{"formula": "thermal ALD of NiAl on Al-terminated NiAl(100) from Ni(EtCp)2, then Al(N(CH3)2)3, then H2", "case": "doses: 10 Pa for 2 s then 100 Pa for 10 s then 100 Pa for 10 s, with 5 s purges", "xc": "a mean-field microkinetic model on r²SCAN+rVV10//rev-vdW-DF2 (worse than guessing on published processes)", "remark": "this model missed its lab check; the model has no sink for the precursor's carbon, so any that stays limits growth; no growth of NiAl, with solid C favoured; that may be false, as this functional puts deposition too far uphill", "net Al growth per cycle (100 °C) [atoms/nm²]": 0.00, "net Ni growth per cycle (100 °C) [atoms/nm²]": 0.00}
{"formula": "thermal ALD of CuAl on Al/Cu-terminated η2-CuAl(001) (axes b < c < a) from Cu(hfac)(cod), then AlI3, then H2", "case": "doses: 10 Pa for 2 s then 100 Pa for 10 s then 100 Pa for 10 s, with 5 s purges, cod: 1,5-cyclooctadiene, hfac: hexafluoroacetylacetonate", "xc": "a mean-field microkinetic model on rev-vdW-DF2 (worse than guessing on published processes)", "remark": "this model missed its lab check; the precursor already loosens a ligand as it lands; the model has no sink for the precursor's carbon, so any that stays limits growth; saturation is unsure, as dense layers rebuild the surface; no growth of CuAl, with solid Al2O3 favoured; that may be false, as this functional puts deposition too far uphill", "net Al growth per cycle (100 °C) [atoms/nm²]": 0.00, "net Cu growth per cycle (100 °C) [atoms/nm²]": 0.00, "net Al growth per cycle (200 °C) [atoms/nm²]": -0.013, "net Cu growth per cycle (200 °C) [atoms/nm²]": 0.00}
{"formula": "thermal ALD of CuAl2 on Al/Cu-terminated θ-CuAl2(101) from [Cu(Me-amd)]2, then Al(CH3)2Cl, then H2", "case": "doses: 10 Pa for 2 s then 100 Pa for 10 s then 100 Pa for 10 s, with 5 s purges, Me-amd: N,N'-dimethylacetamidinate", "xc": "a mean-field microkinetic model on r²SCAN+rVV10//rev-vdW-DF2 (worse than guessing on published processes)", "remark": "this model missed its lab check; growth from the precursor alone may be false; the precursor already loosens a ligand as it lands; the model has no sink for the precursor's carbon, so any that stays limits growth; saturation is unsure, as dense layers rebuild the surface; self-limited growth, off the film's composition, with solid C favoured", "net Al growth per cycle (100 °C) [atoms/nm²]": 0.00, "net Cu growth per cycle (100 °C) [atoms/nm²]": 0.93}
{"formula": "thermal ALD of ZrAl3 on Al-terminated D023-ZrAl3(110) from Zr(N(CH3)2)3Cp, then Al(CH3CH(CH2)CH3)3", "case": "doses: 10 Pa for 2 s then 100 Pa for 10 s, with 5 s purges", "xc": "a mean-field microkinetic model on rev-vdW-DF2 (worse than guessing on published processes)", "remark": "this model missed its lab check; the model has no sink for the precursor's carbon, so any that stays limits growth; the cycles deposit an excess of the co-reactant's metal, with solid C favoured; the co-reactant alone keeps depositing its own metal; not yet steady", "net Al growth per cycle (200 °C) [atoms/nm²]": 830, "net Zr growth per cycle (200 °C) [atoms/nm²]": 0.00}
{"formula": "three-step thermal ALD of CoAl with CoCl₂, Al(CH₃)₂Cl and H₂ pulses, in that order, on CoAl(110) with mixed Al–Co termination", "case": "doses: 10 Pa for 2 s then 100 Pa for 10 s then 100 Pa for 10 s, with 5 s purges", "xc": "a mean-field microkinetic model on optB88-vdW//rev-vdW-DF2 (worse than guessing on published processes)", "remark": "this model missed its lab check; growth may be false or begin too cold, as the functionals may put it too far downhill; growth from the precursor alone may be false; self-limited growth, off the film's composition, with solid C favoured", "net Al growth per cycle (100 °C) [atoms/nm²]": 0.017}